Computed values

PET-OMat-S (machine-learned potential) run on MnRuCo2Pb2 [P-3m1], -0.75% [1-100] uniaxial strain finished: strain energy per atom = 0.340 meV/atom, uniaxial normal stress (compression negative) = -0.935 GPa
PET-OMat-S (machine-learned potential) run on Pb3ZrNb2O9 [P4/mmm], biaxial ε_∥ = +2%, (001) plane finished: strain energy per atom = 11.13 meV/atom, mean in-plane stress σ_∥ (positive = tensile) = 6.052 GPa
SevenNet-l3i5 (machine-learned potential) run on In2CTe [R3m], -0.75% [0001] uniaxial strain finished: strain energy per atom = 0.317 meV/atom, uniaxial normal stress (compression negative) = -0.547 GPa
r2SCAN+rVV10 run on PAsO4 [Pnma], biaxial ε_∥ = -2.4%, (001) plane finished: strain energy per atom = 5.617 meV/atom, mean in-plane stress σ_∥ (positive = tensile) = -3.100 GPa
SevenNet-0 (machine-learned potential) run on ordered W0.5Mo0.5Se2, two-dimensional (2D) nanosheet, under an in-plane biaxial strain of +3% finished: strain energy per atom = 22.71 meV/atom, mean normal membrane stress (tension positive) = 3.592 N/m
PBE run on Ga5AsSb4 [I-4m2], +2% biaxial strain in the (110) plane finished: strain energy per atom = 5.280 meV/atom, mean in-plane stress σ_∥ (positive = tensile) = 1.510 GPa
revPBE+D3(BJ) run on α-cristobalite silica [P4_12_12], +3.6% equibiaxial strain in (001), other strain components zero finished: strain energy per atom = 7.569 meV/atom, mean in-plane stress σ_∥ (positive = tensile) = 2.353 GPa
PBEsol run on zinc tungstate, two-dimensional (2D) nanosheet, under an in-plane biaxial strain of +1% finished: strain energy per atom = 1.093 meV/atom, mean normal membrane stress (tension positive) = 1.635 N/m
PET-OMat-S (machine-learned potential) run on barium aluminum tantalate [P4/mmm], biaxial ε_∥ = -2%, (100) plane finished: strain energy per atom = 10.24 meV/atom, mean in-plane stress σ_∥ (positive = tensile) = -6.522 GPa
PBEsol run on ordered CdS0.5Te0.5 [P3m1], +0.5% [11-20] uniaxial strain finished: strain energy per atom = 0.045 meV/atom, uniaxial normal stress (compression negative) = 0.146 GPa
EAM (force field) run on silver [C2/m], +2.4% equibiaxial strain in (001), other strain components zero finished: strain energy per atom = 12.57 meV/atom, mean in-plane stress σ_∥ (positive = tensile) = 4.636 GPa
EDIP (force field) run on 4H-silicon carbide, biaxial ε_∥ = +1.6%, (11-20) plane finished: strain energy per atom = 8.033 meV/atom, mean in-plane stress σ_∥ (positive = tensile) = 7.610 GPa
PBEsol run on Ag2InSn [P3m1], biaxial ε_∥ = +1%, (0001) plane finished: strain energy per atom = 0.952 meV/atom, mean in-plane stress σ_∥ (positive = tensile) = 0.813 GPa
optB88-vdW run on GaAlAsSb [P3m1], biaxial ε_∥ = +1%, (0001) plane finished: strain energy per atom = 2.182 meV/atom, mean in-plane stress σ_∥ (positive = tensile) = 1.257 GPa
PET-OMat-S (machine-learned potential) run on ordered PbS0.75Se0.25 [Pmmm], -3.6% equibiaxial strain in (001), other strain components zero finished: strain energy per atom = 28.09 meV/atom, mean in-plane stress σ_∥ (positive = tensile) = -4.927 GPa
MACE-MPA-0 (machine-learned potential) run on FeNiB2 [Amm2], +2.4% equibiaxial strain in (001), other strain components zero finished: strain energy per atom = 13.33 meV/atom, mean in-plane stress σ_∥ (positive = tensile) = 10.58 GPa
SevenNet-0 (machine-learned potential) run on Mg3ZnSi2O8 [R-3m], biaxial ε_∥ = +1.6%, (0001) plane finished: strain energy per atom = 5.485 meV/atom, mean in-plane stress σ_∥ (positive = tensile) = 5.487 GPa
PBEsol run on MoSSe, two-dimensional (2D) nanosheet, under an in-plane biaxial strain of +1.2% finished: strain energy per atom = 3.853 meV/atom, mean normal membrane stress (tension positive) = 1.824 N/m
MACE-MPA-0 (machine-learned potential) run on ordered In0.25Ga0.75Sb [P-43m], biaxial ε_∥ = -0.75%, (111) plane finished: strain energy per atom = 1.132 meV/atom, mean in-plane stress σ_∥ (positive = tensile) = -0.779 GPa
PBE+D3(BJ) run on zinc-blende cadmium telluride [F-43m], applied [110]–[001] shear of +1.5% finished: strain energy per atom = 0.450 meV/atom, shear stress σ_s = 0.281 GPa
LDA run on aluminum antimonide [F-43m], +3% equibiaxial strain in (001), other strain components zero finished: strain energy per atom = 18.41 meV/atom, mean in-plane stress σ_∥ (positive = tensile) = 3.293 GPa
PET-OMat-S (machine-learned potential) run on ordered Mo0.5W0.5O3 [P4/mmm], biaxial ε_∥ = +0.5%, (001) plane finished: strain energy per atom = 1.255 meV/atom, mean in-plane stress σ_∥ (positive = tensile) = 2.808 GPa
Stillinger-Weber (force field) run on CdZnSSe [P3m1], +3% biaxial strain in the (11-20) plane, other dimensions held finished: strain energy per atom = 20.18 meV/atom, mean in-plane stress σ_∥ (positive = tensile) = 4.266 GPa
PBEsol run on WMo2Si6 [C222], +1% equibiaxial strain in (010), other strain components zero finished: strain energy per atom = 4.523 meV/atom, mean in-plane stress σ_∥ (positive = tensile) = 5.494 GPa